First-principles data

At the r2SCAN meta-GGA level, rhombohedral SrCa<sub>2</sub>Zn<sub>9</sub> [R-3m] shows a bulk modulus of 59 GPa.

At the r2SCAN meta-GGA level, hexagonal Zr<sub>4</sub>GaC<sub>2</sub>Bi [P-6m2] shows a bulk modulus of 130 GPa.

At the r2SCAN meta-GGA level, hexagonal Hf<sub>3</sub>Ti<sub>3</sub>GaSb<sub>2</sub> [P-62m] shows a bulk modulus of 128 GPa.

According to r2SCAN meta-GGA, D03 Fe<sub>3</sub>Ni has a bulk modulus of 187 GPa.

At the r2SCAN meta-GGA level, tetragonal Hf<sub>2</sub>GeSb<sub>3</sub> [P-4m2] shows a bulk modulus of 100 GPa.

At the r2SCAN meta-GGA level, tetragonal Y<sub>2</sub>Rh<sub>4</sub>InGe<sub>3</sub> [P-4m2] shows a bulk modulus of 144 GPa.

At the r2SCAN meta-GGA level, orthorhombic Dy<sub>3</sub>NSe<sub>3</sub> [Pnma] shows a bulk modulus of 65 GPa.

At the r2SCAN meta-GGA level, CuNiTe3 [Cmc21] shows a bulk modulus of 64 GPa.

At the r2SCAN meta-GGA level, tetragonal SrRuAgP [P4/nmm] shows a bulk modulus of 66 GPa.

According to r2SCAN meta-GGA, CaCuAl2 [Cmcm] has a bulk modulus of 58 GPa.

According to r2SCAN+U, Ruddlesden-Popper dicalcium manganate [I4<sub>1</sub>/acd] has a bulk modulus of 156 GPa.

According to r2SCAN meta-GGA, cubic Pd<sub>3</sub>Ga<sub>7</sub> [Im-3m] has a bulk modulus of 108 GPa.

At the r2SCAN meta-GGA level, rhombohedral Sc<sub>8</sub>CTe<sub>3</sub>Se<sub>3</sub> [R-3m] shows a bulk modulus of 64 GPa.

According to r2SCAN meta-GGA, cubic TaCoIrZn [F-43m] has a bulk modulus of 230 GPa.

According to r2SCAN meta-GGA, Li2MgPb [Fm-3m] has a bulk modulus of 33 GPa.

According to r2SCAN+U, triclinic La<sub>4</sub>FeGa<sub>3</sub>O<sub>12</sub> [P-1] has a bulk modulus of 179 GPa.

According to r2SCAN+rVV10, orthorhombic La<sub>5</sub>Al<sub>2</sub>Te<sub>2</sub> [Cmce] has a bulk modulus of 50 GPa.

According to r2SCAN+rVV10, triclinic C<sub>5</sub>H<sub>7</sub>N<sub>3</sub>O<sub>2</sub> [P-1] has a bulk modulus of 17 GPa.

According to r2SCAN meta-GGA, Sc3Ag4Al4 [Immm] has a bulk modulus of 93 GPa.

At the r2SCAN+rVV10 level, CuAlP2Se6 [R3] shows a bulk modulus of 31 GPa.

According to r2SCAN meta-GGA, tetragonal ScTi<sub>2</sub>Nb [P4/mmm] has a bulk modulus of 90 GPa.

At the r2SCAN meta-GGA level, SrAgTeF [P4/nmm] shows a bulk modulus of 52 GPa.

According to r2SCAN+U+rVV10, KFeH4P4O14 [P-1] has a bulk modulus of 41 GPa.

At the r2SCAN meta-GGA level, tetragonal Sc<sub>4</sub>MgPd<sub>5</sub> [P4/mmm] shows a bulk modulus of 116 GPa.